Simulation summary

According to HSE06@PBE, the (112̄0) surface of gallium aluminum oxide GaAlO₃ (#161) (9.9 Å thick film) has an IP of 8.4 eV.
At the r2SCAN meta-GGA level, the (101̄0) surface of cadmium sulfide CdS (#194) (6.6 Å thick film) shows an IP of 5.9 eV. Experimentally, CdS (P63mc) has an ionisation energy of 7.21 eV.
According to PBE0@PBE, the (11-20) surface of In2AlSb3 (P3m1) (4.5 Å film) has an IP of 5.5 eV.
According to HSE06@PBE, the (100) SeTe₅Zn₆ surface (#5) (6.4 Å thick film) has an IP of 5.8 eV.
According to r²SCAN+rVV10, the (110) cubic AlN surface (#216) (4.6 Å thick film) has an IP of 5.4 eV. As measured, AlN (P63mc) has an ionisation energy of 9.5 eV (air-exposed epitaxial film, unchanged after sputter and anneal, synchrotron ARUPS).
According to DFT (PBEsol), the (100) tetragonal O₃W surface (#130) (5.3 Å thick film) has an IP of 8.4 eV.
According to DFT-LDA, the (001) pseudobrookite-type MgO₅Ti₂ surface (4.9 Å thick film) has an IP of 6.2 eV.
At the DFT (PBEsol) level, the (001) surface of monoclinic HfO2 (P21/c) (5.2 Å film) shows an IP of 7.2 eV.
According to r2SCAN meta-GGA, the (11-20) surface of In2GaAl2As5 (R3m) (4.1 Å film) has an IP of 5.6 eV.
At the HSE06 hybrid DFT level, a sheet of tin sulfide SnS₂ shows an IP of 7.4 eV.
At the DFT (PBEsol) level, the (100) GeO₄Sn surface (#113) (9.2 Å thick film) shows an IP of 8.0 eV.
At the revPBE level, the (010) surface of tantalum oxide Ta₂O₅ (#65) (13.1 Å thick film) shows an IP of 5.2 eV.